DFT results

formula	space group	case	theory	remark	result
trigonal ZnZr₆Sb₂	P31m, #157	neutral hydrogen interstitial, 27-atom cell, from the pure elements	DFT (r2SCAN)	-	defect formation enthalpy ΔH_f -0.76 eV
orthorhombic iron monoboride (FeB)	Cmcm, #63	(100) face, 8.5 Å film	DFT (LDA)	-	average DOS within approximately ±0.2 eV of the Fermi level 0.881 states/eV per atom; spin polarization near the Fermi level -57.94 %; largest on-site spin moment 1.857 Bohr magnetons
orthorhombic AlSiP₃	Pnma, #62	-	PBEsol+D3(BJ)	doubtful: it includes the strain energy of another functional's geometry	heat of formation -0.33 eV per atom
tetragonal InNi₂La₂	P4/mbm, #127	-	DFT (r2SCAN)	-	volume 22.5 Å³ per atom
cubic AlMnIrFe	F-43m, #216	-	DFT (LDA)	-	average DOS within approximately ±0.4 eV of the Fermi level 1.037 states/eV per atom; spin polarization near the Fermi level 20.39 %; largest on-site spin moment 2.345 Bohr magnetons
La2SeS	P4/mmm	Te substituting for S, 1 in 8	DFT-PBEsol	-	average DOS within approximately ±0.4 eV of the Fermi level 0.574 states/eV per atom
orthorhombic ordered In₀.₂Ga₀.₈P₀.₈Sb₀.₂	Imm2, #44	neutral gallium-on-phosphorus antisite defect (next to 4 Ga), 30-atom cell	r2SCAN0	doubtful: the moment doesn't fit the electron count, so bands are partly filled on this k-mesh	calculated largest energy gap near the Fermi level 0.736 eV; calculated gap between the highest occupied and lowest unoccupied levels 0.000 eV; total spin moment per cell 1 Bohr magnetons; largest on-site spin moment 0.126 Bohr magnetons
cubic BiIrTe	P2₁3, #198	-	DFT-PBEsol	-	heat of formation -0.23 eV per atom